Within r2SCAN, magnesium sesquicarbide in Pnnm (-2.4% biaxial strain in the (001) plane) is found to have a volume per atom of 12.2 Å³/atom. Within WC, Lu2PtO2 in I4/mmm is found to have a volume per atom of 15.7 Å³/atom.